{"compound": "W2VSe4Te2", "space_group": "P3m1", "system": "-3% biaxial strain in the (0001) plane", "method": "PBEsol", "computed band gap [eV]": 0.00}
{"compound": "magnesium dichloride", "system": "free-standing 2D crystal, +0.5% biaxial strain in its plane", "method": "GLLB-SC", "computed band gap [eV]": 10.49}
{"compound": "ZrVS3Se", "space_group": "Pm", "method": "HSE06", "remark": "doubtful", "computed band gap [eV]": 0.23}
{"compound": "Ag2As2S7", "space_group": "C2/m", "method": "WC", "computed band gap [eV]": 0.00}
{"compound": "6H hexagonal perovskite Ba3SrTa2O9", "method": "B3PW91", "computed band gap [eV]": 6.07}
{"compound": "Ba2Ag2ZnO2Te2", "space_group": "I4/mmm", "system": "on the lattice of Ba2Ag2ZnO2Se2", "method": "HSE06", "computed band gap [eV]": 1.29}
{"compound": "Fe3N2", "space_group": "I4/mmm", "system": "spins alternating (110) planes", "method": "r2SCAN", "computed band gap [eV]": 0.00}
{"compound": "NbMoTe4", "space_group": "P-3m1", "system": "+1% biaxial strain in the (0001) plane", "method": "rev-vdW-DF2", "computed band gap [eV]": 0.00}
{"compound": "Ti4N5", "space_group": "C2/m", "system": "on the lattice of Zr4N5", "method": "r2SCAN", "computed band gap [eV]": 0.00}
{"compound": "MnPd3Ni12", "space_group": "P4/mmm", "method": "HSE06", "computed band gap [eV]": 0.00}
{"compound": "hexagonal Laves phase Mn2Co3Ge", "space_group": "P6_3/mmc", "system": "-1.5% biaxial strain in the (11-20) plane", "method": "HSE06", "computed band gap [eV]": 0.00}
{"compound": "WMo3Se3Te5", "space_group": "P3m1", "system": "-1.5% biaxial strain in the (0001) plane", "method": "HSE03", "computed band gap [eV]": 0.47}
{"compound": "Sn2BiScSe2S3", "space_group": "Cm", "system": "+1.2% biaxial strain in the (001) plane", "method": "PBEsol", "computed band gap [eV]": 0.35}
{"compound": "CdZnGeSe4", "space_group": "I-4", "system": "-4.5% biaxial strain in the (001) plane", "method": "HSE06", "computed band gap [eV]": 1.80}
{"compound": "LaLuAl2O6", "space_group": "Imm2", "method": "LDA", "computed band gap [eV]": 4.32}
{"compound": "ordered Ta0.25Nb0.75CoP", "space_group": "Pm", "system": "at 9 GPa", "method": "HSE06", "computed band gap [eV]": 0.00}